Computed values

## BiSb3Te6 (Cm, no. 8)
r2SCAN+D3(BJ) results
energy of formation: -0.2 eV/atom

## InGaB2N4 (I-42m, no. 121)
LDA results
remark: doubtful: it includes the strain energy of another functional's geometry
energy of formation: -0.5 eV/atom

## Cs2LiInF6 (P-3m1, no. 164)
optB88-vdW results
energy of formation: -3.0 eV/atom

## GdCuMnGe2 (I-4m2, no. 119)
N12 results
energy of formation: -0.5 eV/atom